Crystal  Symmetry  System  Theory  Remark  Result
InB2  P6/mmm  -  WC  -  DOS near EF (about ±0.2 eV) 0.274 states/eV per atom; average Fermi velocity 12.93 10⁵ m/s
SrAgAl3Ga3  P4mm  -  DFT (r2SCAN)  doubtful  DOS near EF (about ±0.2 eV) 0.224 states/eV per atom
Hf6MoSi  Pm-3  -  DFT-PBEsol  -  DOS near EF (about ±0.2 eV) 1.565 states/eV per atom
rutile VO2  P42/mnm  -  DFT-PBEsol  -  DOS near EF (about ±0.2 eV) 0.503 states/eV per atom; spin polarization near the Fermi level 83.08 %; max. atomic spin moment ms 0.801 Bohr magnetons
L12 VRh3  -  -0.8% biaxial strain in the (001) plane  hybrid DFT (HSE06)  doubtful: the average over energy may be far from the value at the Fermi level itself, and can even change the other way  DOS near EF (about ±0.2 eV) 0.363 states/eV per atom
ordered Hf0.5Zr0.5IrCoIn  P-4m2  -  hybrid DFT (HSE06)  -  DOS near EF (about ±0.2 eV) 0.251 states/eV per atom; spin polarization near the Fermi level 86.76 %; max. atomic spin moment ms 1.632 Bohr magnetons
Ta2Mo4C3  C2/m  -  BEEF-vdW  -  DOS near EF (about ±0.2 eV) 0.453 states/eV per atom
YPt2Ge2  I4/mmm  -  MGGAC  -  DOS near EF (about ±0.2 eV) 0.465 states/eV per atom
1T-HfTe2  P-3m1  -  optB88-vdW  -  DOS near EF (about ±0.2 eV) 0.204 states/eV per atom; average Fermi velocity 3.649 10⁵ m/s; isotropic shear modulus μ (Hill approximation) 18.60 GPa; E_VRH 45.54 GPa; elastic tensor component C11 79.22 GPa; elastic tensor component C12 16.97 GPa
Ni3AgCu2In2  R3m  -  DFT-PBEsol  -  DOS near EF (about ±0.2 eV) 0.555 states/eV per atom
TiNb4N5  C2/m  at 12 GPa  SCAN  -  DOS near EF (about ±0.2 eV) 0.399 states/eV per atom
LaCoO3  Imma  at 3 GPa  SOGGA  -  DOS near EF (about ±0.2 eV) 0.732 states/eV per atom; spin polarization near the Fermi level -62.73 %; max. atomic spin moment ms 0.965 Bohr magnetons